[PBEsol] SrPdAl3 (space group I4mm), (100) surface, 6.5 Å slab: E_surf = 1.11 J/m2
[r2SCAN+SOC] ordered BaIn3.5Al0.5 (space group P-4m2): electronic DOS in a window of about ±0.4 eV centered on the Fermi energy = 0.271 states/eV per atom
[HSE06] Y2Co2Zn (space group P4/mbm): electronic DOS in a window of about ±0.4 eV centered on the Fermi energy = 0.573 states/eV per atom
[PET-OMat-S (machine-learned potential)] MgY3Ni8 (space group Cm), neutral vacant Y site (Vac_Y) (next to 12 Ni and 4 Y), supercell size: 36 atoms, reference: pure elements: E_form = 1.30 eV
[r2SCAN] Cd5ZnSe5Te (space group P3): cell parameter a = 7.498 Å, cell length c = 7.074 Å
[r2SCAN+rVV10] Cu2AsSe2S (space group Cmc21), (010) surface, 3.7 Å slab (remark: doubtful: it includes the strain energy of another functional's geometry): E_surf = 0.26 J/m2
[PBEsol+DMFT] Ni6In2N (space group Fm-3m), Sn substitutional on In (Sn_In), 1-in-8 replacement: largest screened d-shell local moment in the paramagnetic phase = 0.071 μB, instantaneous d-shell moment (maximum over sites) = 1.024 μB
[r2SCAN] La2PdNiCu (space group P21/m): theoretical band-gap energy = 0.00 eV
[PBEsol] Ti2Te (space group C2/m), (100) surface, 14.1 Å slab: work function φ = 4.02 eV
[PBEsol] Ti5PtZn2 (space group I4/mmm), (100) surface, 9.5 Å film: work function φ = 4.10 eV
[r2SCAN] Y2PbTe4 (space group C2/m), (001) surface, 20.4 Å slab: electron affinity (EA) = 4.95 eV
[PBEsol] UPdGa (space group P-62m): theoretical band-gap energy = 0.00 eV
[HSE06] Sr2VN3 (space group C2/c), Ta substitutional on vanadium (Ta_V), 1-in-4 replacement: theoretical maximum bandgap in the neighbourhood of the Fermi energy = 2.760 eV, theoretical energy gap between occupied and unoccupied states = 2.760 eV
[PBEsol] FeRhS4 (space group P21/c), (010) surface, 11.0 Å film: electronic DOS in a window of about ±0.2 eV centered on the Fermi energy = 0.425 states/eV per atom, degree of spin polarisation around EF = 5.33 %, maximum local spin moment = 0.464 μB
[r2SCAN] beta-magnesium silver antimonide: electronic DOS in a window of about ±0.4 eV centered on the Fermi energy = 0.127 states/eV per atom
[r2SCAN] VNiGa (space group I4mm), (110) surface, 7.5 Å slab: work function φ = 4.50 eV
[r2SCAN+SOC] V3W3Mo2 (space group Immm), (010) surface, 10.9 Å slab (remark: doubtful: it includes the strain energy of another functional's geometry): E_surf = 3.17 J/m2
[HISS] TiPd (space group P4/mmm), (110) surface, 15.8 Å film: work function φ = 3.91 eV
[PET-OMAD-S+D3(BJ) (machine-learned potential)] Na2Lu2SO3 (space group C2) (remark: doubtful: the cell's symmetry or starting geometry may have kept it from a lower structure): formation energy referenced to the I41/amd phases of NaLuO2 and NaLuS2 = 106.8 meV atom⁻¹
[LDA] La4PS3 (space group I4/mmm): electronic DOS in a window of about ±0.4 eV centered on the Fermi energy = 0.421 states/eV per atom
[HSE06] TiAuTl (space group F-43m): bulk modulus = 115 GPa
[LDA] Sc2ZnO4 spinel, In substitutional on Zn (In_Zn), 1-in-4 replacement (remark: doubtful): total spin magnetic moment of the cell = 0.000 μB, maximum local spin moment = 0.000 μB
[PBEsol] RaMn2Bi2 (space group I4/mmm), neutral vacant Bi site (Vac_Bi), 25-atom supercell (remark: doubtful: a missing or small moment may come from starting with too little spin, or none): total spin magnetic moment of the cell = 0.000 μB
[rev-vdW-DF2] V3Te2 (space group I4/mmm), S substituting for Te, 1 in 10: electronic DOS in a window of about ±0.4 eV centered on the Fermi energy = 0.748 states/eV per atom
[PBEsol] chalcopyrite ZnSnAs2 (space group I-42d), Rh substituting for Zn, 1 in 8 (remark: doubtful): ΔE_sub = 0.79 eV
[GAM] Co4Pt4Ni (space group I4/mmm), (100) surface, 7.9 Å slab: magnetization M = 1.18 μB per atom
[rVV10] TlGeF2Br (space group P-1), neutral Tl vacancy, 30-atom cell (remark: doubtful: this method may have relaxed the cell to another structure than the given one): total spin magnetic moment of the cell = 0.328 μB, maximum local spin moment = 0.031 μB
[HSE06] MgSc6SnN8 (space group P-42m), C substitutional on N (C_N) (next to 1 Mg and 3 Sc), 1-in-16 replacement: theoretical maximum bandgap in the neighbourhood of the Fermi energy = 1.516 eV, theoretical energy gap between occupied and unoccupied states = 1.516 eV, total spin magnetic moment of the cell = 1 μB, maximum local spin moment = 0.356 μB
[r2SCAN] ordered Rb0.5K2.5As (space group P3m1): cell parameter a = 5.816 Å, cell length c = 10.40 Å
[TM] Ni2ZrGe2 (space group P4/nmm), (100) surface, 3.8 Å film (remark: doubtful: it includes the strain energy of another functional's geometry): E_surf = 1.82 J/m2
[HSE06] W2Mo13 (space group P-1) (remark: doubtful: it includes the strain energy of another functional's geometry): formation enthalpy = 0.00 eV/atom
[r2SCAN+D3(BJ)] Nb4B2SnS (space group P-6m2), neutral B-on-S antisite, 32-atom cell, from the pure elements: E_form = 2.51 eV